At the GGA-PBE level, PTaO4 in Cmcm shows a calculated density of 6.753 g/cm3, an average nearest-neighbor distance ⟨d_NN⟩ of 1.641 Å, a lattice parameter along the a axis of 5.882 Å, a unit cell dimension b of 8.348 Å, a c of 5.527 Å and an average distance from the Ta site to its 6 nearest neighbors of 2.153 Å.

According to GGA-PBE, Cs4InNbBr12 in R-3m (-0.8% uniaxial strain along [11-20]) (remark: doubtful) has a hole effective mass (harmonic mean over directions) of 2.314 mₑ.

In experiments on unstrained BaTiO3 (P4mm), the electron mass is 6.5 m_e. According to GLLB-SC, cubic BTO in Pm-3m (uniaxial strain ε = -1% along [001]) has a CBM effective mass of 0.74 mₑ.

According to GGA-PBE, Sc2Cr17C2 in C2/m has an atomic volume of 12 Å³ per atom.

According to vdW-DF-cx, MnPt6Ni5 in P4/mmm (remark: doubtful: it includes the strain energy of another functional's geometry) has a formation enthalpy of -0.1 eV/atom.

At the rev-vdW-DF2 level, Al2B4N5P in Cm (+1.6% biaxial strain in the (001) plane) shows a lattice parameter along the a axis of 14.42 Å, a unit cell dimension b of 2.865 Å, a c of 9.145 Å, a calculated density of 2.359 g/cm3, an average nearest-neighbor distance ⟨d_NN⟩ of 1.581 Å and a shortest P–X distance (X in the first shell) of 1.847 Å.

At the MACE-MPA-0 (machine-learned potential) level, dhcp palladium shows an energy relative to fcc of 9.51 meV/atom.

According to DFT-LDA, Si3C2Ge in P3m1 has a density of states within about 0.2 eV of the Fermi energy of 0.203 states/eV per atom.

According to PET-OMat-S+D3(BJ) (machine-learned potential), NaLi5P2 in P3m1 has a Voigt–Reuss–Hill shear modulus of 33.48 GPa, an E_Hill of 79.15 GPa, a C11 of 99.73 GPa, a C12 of 18.77 GPa, a C13 of 14.20 GPa and a C33 of 82.04 GPa.

At the PET-OMat-S (machine-learned potential) level, Pb2SSe in P4/mmm (biaxially strained by +2.4% in the (110) plane) shows an atomic volume of 30 Å³ per atom.

At the MACE-MPA-0 (machine-learned potential) level, Sr2HfZrO6 in Amm2 (remark: without LO-TO splitting) shows an ω_max(Γ) of 783 1/cm.

According to GGA-PBEsol, Li8TiO6 in P63cm has an atomic volume of 10 Å³ per atom.

At the LAK level, Ti2IrPdSi4 in Pm (uniaxial strain ε = +1.5% along [010]) shows a density of states within about 0.2 eV of the Fermi energy of 0.448 states/eV per atom.

At the CHGNet 0.3.0 (machine-learned potential) level, cubic perovskite LAO (biaxially strained by +1.6% in the (001) plane) shows a lowest q = 0 optical phonon frequency ν_opt (minus sign if imaginary) of -25.62 1/cm.

According to GGA-PBEsol, CdPbSeTe in P3m1 has a formation enthalpy of -0.3 eV/atom.

According to GGA-PBEsol, Ba4Hf2ZrTiO12 in I4mm (-0.5% uniaxial strain along [100]) has a CBM effective mass of 0.70 mₑ.

At the GGA-PBEsol level, orthorhombic ZnSiN2 in Pna21 (at 20 GPa) shows an atomic volume of 9 Å³ per atom.

According to GGA-PBEsol, tungsten trisulfide in P6/mmm (4 GPa) has a lattice parameter along the a axis of 8.871 Å, a c of 4.575 Å, a calculated density of 4.474 g/cm3, an average nearest-neighbor distance ⟨d_NN⟩ of 2.295 Å, a shortest S–X distance (X in the first shell) of 2.287 Å and a longest S–neighbour distance in the first coordination sphere of 2.302 Å.

According to r2SCAN meta-GGA, Ba2BiSbO6 in Fm-3m (biaxially strained by +2.4% in the (001) plane) has a hole effective mass (harmonic mean over directions) of 0.613 mₑ, a strain energy of 14.85 meV/atom and an average in-plane normal stress (+ tensile, − compressive) of 6.237 GPa.

According to DFT-LDA, CaCuP in P63/mmc (remark: doubtful) has a density of states within about 0.2 eV of the Fermi energy of 0.104 states/eV per atom.

At the GGA-PBE level, TaBiV2O10 in Pm (6 GPa) shows a lattice parameter along the a axis of 3.905 Å, a unit cell dimension b of 3.783 Å, a c of 12.70 Å, a calculated density of 5.771 g/cm3, an average nearest-neighbor distance ⟨d_NN⟩ of 1.825 Å and a shortest Bi–X distance (X in the first shell) of 2.026 Å.

At the PET-OMat-S+D3(BJ) (machine-learned potential) level, MoSeTe in P3m1 (biaxially strained by +1.5% in the (0001) plane) shows a strain energy of 5.281 meV/atom and an average in-plane normal stress (+ tensile, − compressive) of 2.518 GPa.

At the HSE06 hybrid DFT level, InSc2AlO6 in R3 (biaxially strained by +1.5% in the (0001) plane) shows a calculated bandgap energy of 5.2 eV.

According to GGA-PBEsol, ZrHf3O8 in Immm has a hole effective mass (harmonic mean over directions) of 1.943 mₑ.